{"formula": "MgZnO2 (Pmc21) with Ce on 12.5% of the Mg sites (2.6×10²¹ cm⁻³)", "case": "ordered alloy, periodic array of neutral dopants, at the undoped r2SCAN lattice, no spin-orbit coupling", "xc": "LAK on r²SCAN geometries", "remark": "not checked against measurements", "mean energy of the minority-spin Ce f level in the conduction band (above the valence band edge) [eV]": 6.30, "bottom of the minority-spin Ce f level in the conduction band (above the valence band edge) [eV]": 5.24, "top of the minority-spin Ce f level in the conduction band (above the valence band edge) [eV]": 8.93, "filling of the minority-spin Ce f level in the conduction band [%]": 0.0, "share on Ce of the minority-spin Ce f level in the conduction band [%]": 75}